Computed values

According to PET-MAD-S 1.6 (machine-learned potential), Cu3AgHg2Sn2Te8 [C2] has a formation energy of -0.2 eV per atom.